DFT results

According to MS-PBEl, the (1 0 0) surface plane of TaCoNi2 in I-4m2, no. 119 (7.2 Å film) (remark: doubtful: it includes the strain energy of another functional's geometry) has a surface energy of 3.02 J/m². At the optPBE-vdW level, the (1 1 0) surface plane of Co2Pt2Ni7 in C2/m, no. 12 (9.7 Å film) (remark: doubtful: it includes the strain energy of another functional's geometry) shows a surface energy of 2.40 J/m². At the SevenNet-l3i5 (machine-learned potential) level, the (110) surface of CoPt2Ni in P4/mmm (5.7 Å film) shows a surface energy of 2.11 J/m². According to HSE, the (10-10) surface of NaICl2 in P63/mmc (7.6 Å film) has a surface energy of 0.06 J/m². According to r²SCAN, the (11-20) surface plane of Mg3Pd4Al2 in P-3m1, no. 164 (8.7 Å film) has a surface energy of 1.24 J/m². According to r²SCAN, the (001) surface of VOF in Pnma (10.3 Å film) has a surface energy of 2.14 J/m². According to SevenNet-0 (machine-learned potential), the (1 1 0) surface plane of CrMoAs2 in Pmc21, no. 26 (14.5 Å film) has a surface energy of 0.79 J/m². According to r²SCAN, the (1 0 0) surface plane of Zr2Sb in I4/mmm, no. 139 (8.2 Å film) has a surface energy of 1.57 J/m².